Calculated properties

With GGA-PBEsol, we obtain for HfZr3O8 (C222) a mass density of 5.691 g/cc, an average nearest-neighbour interatomic distance of 2.059 Å, a length of lattice vector a of 5.648 Å, a cell parameter along the b axis of 10.61 Å, a cell length c of 5.648 Å and a Zr-site bond length averaged over the 6 nearest neighbours of 2.092 Å. Calculations on Al₃Ni₃WTi (R3m) with PET-OMat-S (machine-learned potential) yield a ΔE_f of -0.3 eV/atom. Calculations on AlCuCoTi (Pmmm) with GGA-PBE yield a density of states N(E) averaged over approximately E_F ± 0.2 eV of 0.799 states/eV per atom and a mean Fermi velocity ⟨v_F⟩ of 3.211 10⁵ m/s. Calculations on W₂SSe₃ (P6̄m2) (P6̄m2 atomic arrangement with 15% mixed pairs) with PET-OMat-S+D3(BJ) (machine-learned potential) yield a ΔE_f of -0.6 eV/atom. Calculations on PtPdSi2 (Pmn21) (on the lattice of PtNiSi2) with GGA-PBEsol yield an average nearest-neighbour interatomic distance of 2.385 Å and a Pd-site bond length averaged over the 10 nearest neighbours of 2.578 Å. With rSCAN, we obtain for a sheet of BiSbSeTe2 (remark: doubtful) an electron affinity of 4.6 eV. With r2SCAN meta-GGA, we obtain for KNbO3 (Pm-3m) an effective mass of electrons of 0.41 m_e. Calculations on Sn₃MgO₄ (Cm) (+1.2% strain applied along the [001] axis) with SevenNet-l3i5+D3(BJ) (machine-learned potential) (remark: doubtful: it relaxed to a cell whose proportions differ from the given one's by over 8%) yield an atomic volume of 16 A^3/atom.